Calculated properties

We ran HSE06 on Li on Al's site next to Mg on Al's site in wurtzite AlN [P63mc] (charge 0, spin 3/2, about Cs symmetry, nucleus: N with 3 Al at 1.89 to 1.92 Å and 1 Li at 2.12 Å, 3.46 Å from the atom with the most spin, mean of 2 alike) and found that its net p spin on the atom (in its PAW sphere) is 0.488 electrons.